Task: estimate the r2SCAN+D4 result for the (1 0 0) face of tetragonal Ag-Al compound Ag8Al (No. 139) (12.8 Å thick layer) (remark: doubtful).
Answer: N(E) within ~0.2 eV of EF 0.276 states/eV per atom

Task: estimate the HSE result for the (0 1 0) face of monoclinic scandium aluminum niobium oxide Sc2AlNbO7 (No. 8) (8.9 Å thick layer).
Answer: γ_surf 1.24 J m⁻²

Q: What does HSE give for the (1 1 0) face of orthorhombic francium selenide Fr2Se3 (No. 36) (6.5 Å thick layer)?
A: The γ_surf is 0.10 J m⁻².

Q: What does PET-MAD-S 1.6 (machine-learned potential) give for hexagonal yttrium gallium arsenide Y6GaAs2 (No. 189) (remark: doubtful: the cell is unstable against strain in DFT)?
A: The compression modulus is 63 GPa.

Q: What does DFT-LDA give for the (11-20) surface of MgCuAs (P3m1) (4.1 Å film) (remark: doubtful: it includes the strain energy of another functional's geometry)?
A: The γ_surf is 0.88 J m⁻².

Q: What does HSE give for the neutral V_Sn defect (site 2 of 2) in tetragonal Y-In-Sn compound Y8InSn5 (No. 82) (supercell of 28 atoms) (remark: doubtful: the average over energy may be far from the value at the Fermi level itself, and can even change the other way)?
A: The N(E) within ~0.4 eV of EF is 0.458 states/eV per atom.

Task: estimate the GGA-PBEsol result for ThCr2Si2-type TbFe2Ge2 (I4/mmm).
Answer: enthalpy of formation -0.53 eV per atom

Q: What does mBEEF give for the (11-20) surface of RbCrSe2 (P-3m1) (3.8 Å film) (remark: doubtful)?
A: The electron work function is 3.46 eV.

Q: What does r²SCAN give for a slab model of the (100) surface of La-Ag-Zn compound LaAg2Zn2 (~8 Å thick, indexed on the ordered crystal's axes, outermost Ag replaced by Au)?
A: The electron work function is 3.58 eV.

Q: What does r²SCAN give for the Zn_Ag defect in cubic Zr-Au-Ag compound Zr6AuAg (No. 200) (1 out of 4)?
A: The N(E) within ~0.4 eV of EF is 1.002 states/eV per atom.

Task: estimate the OFR2 result for hexagonal In-Y-Zn compound InYZn (No. 189).
Answer: calculated bandgap 0.00 eV

Q: What does HSE give for monoclinic La-Ir-Pt compound La3IrPt2 (No. 12)?
A: The N(E) within ~0.4 eV of EF is 0.482 states/eV per atom.

Task: estimate the SG4 result for the P_Si defect (site 7 of 7) in trigonal Sn3Ge2Si7 (No. 156) (1 out of 21).
Answer: substitution energy -0.04 eV

Q: What does r2SCAN-L give for UNi2P2 (I4/mmm)?
A: The N(E) within ~0.4 eV of EF is 0.877 states/eV per atom, the spin polarization around the Fermi energy is 32.10 % and the maximum local spin moment is 2.078 μ_B.

Q: What does r²SCAN give for the neutral V_Pd defect in cubic Sc-Pd-Cu compound Sc2PdCu (No. 225) (supercell of 32 atoms)?
A: The N(E) within ~0.4 eV of EF is 0.703 states/eV per atom.

Task: estimate the r²SCAN result for the Sb_Ta defect in L12 TaCo3 (x_Sb = 12.5%).
Answer: a-axis lattice constant 3.606 Å, avg. dopant–NN distance (12 neighbors) 2.572 Å and volume change per atom 0.519 %

Q: What does GGA-PBEsol give for a neutral Co vacancy in RuCo2Al3 (P4/mmm) (24-atom cell)?
A: The N(E) within ~0.4 eV of EF is 0.551 states/eV per atom.

Q: What does GGA-PBEsol give for the neutral V_Mg defect in hexagonal magnesium rhodium silicide Mg2RhSi (No. 194) (supercell of 32 atoms) (remark: doubtful)?
A: The N(E) within ~0.4 eV of EF is 0.346 states/eV per atom.

Q: What does AM05 give for the neutral H_i defect in tetragonal Cs2HfBrI5 (No. 107) (36-atom host supercell, chemical potentials taken from the elemental phases) (remark: doubtful: it includes the strain energy of another functional's geometry)?
A: The formation enthalpy is 1.96 eV.

Q: What does SOGGA give for the Zn_Pt defect in tetragonal Mg-Rh-Pt compound Mg5Rh4Pt (No. 123) (1 out of 4)?
A: The N(E) within ~0.4 eV of EF is 0.608 states/eV per atom.

Q: What does HSE give for tetragonal LaTeSe2O (No. 129) (remark: doubtful: it includes the strain energy of another functional's geometry)?
A: The enthalpy of formation is -1.66 eV per atom.

Q: What does PET-OMat-S (machine-learned potential) give for tetragonal hafnium tantalum nitride Hf4TaN4 (No. 87)?
A: The V/N is 12.6 Å3/atom.

Q: What does GGA-PBEsol give for orthorhombic Co-Fe-Ru-Ni compound Co8Fe5RuNi2 (No. 42)?
A: The mean interatomic distance between ruthenium and its 12 nearest neighbouring atoms is 2.492 Å.

Q: What does GGA-PBEsol give for tetragonal hafnium tantalum germanide HfTaGe (No. 139) (remark: without LO-TO splitting)?
A: The top zone-centre optical mode is 239 1/cm.

Task: estimate the r2SCAN+rVV10 result for the neutral V_Ca defect in rhombohedral CaNi2P2O8 (No. 148) (supercell of 52 atoms).
Answer: total spin moment per cell 2 μ_B and maximum local spin moment 1.787 μ_B

Task: estimate the r2SCAN+SOC result for the (1 1 0) face of tetragonal Zr-Au compound Zr8Au (No. 139) (13.5 Å thick layer).
Answer: N(E) within ~0.2 eV of EF 1.441 states/eV per atom

Q: What does PET-OMat-S (machine-learned potential) give for tetragonal Pd4Fe3Pt5Co4Ni4 (No. 107)?
A: The enthalpy of formation is -0.07 eV per atom.

Q: What does GGA-PBEsol give for the (0 1 0) face of monoclinic strontium sulfide SrS2 (No. 15) (4.5 Å thick layer)?
A: The ionization potential is 5.03 eV.

Task: estimate the r²SCAN result for monoclinic Ta-Co compound Ta5Co (No. 10).
Answer: calculated bandgap 0.00 eV

Q: What does HLE16 give for the (0 0 1) face of orthorhombic strontium lead fluoride SrPb2F6 (No. 71) (6.2 Å thick layer)?
A: The electron affinity (EA) is 2.09 eV.

Q: What does HSE03 give for a slab model of the (0001) surface of Mn-Ir-Al compound MnIr2Al4 (~13 Å thick, indexed on the ordered crystal's axes, outermost Al replaced by Ga)?
A: The N(E) within ~0.2 eV of EF is 0.326 states/eV per atom, the spin polarization around the Fermi energy is -40.38 % and the maximum local spin moment is 3.887 μ_B.

Q: What does TASK give for the (0 1 0) face of orthorhombic ZrSSe (No. 62) (5.8 Å thick layer)?
A: The calculated bandgap is 1.35 eV.
In experiments on ZrSSe (P-3m1), the band gap is 1.46 eV (single crystal, n-type, approximate).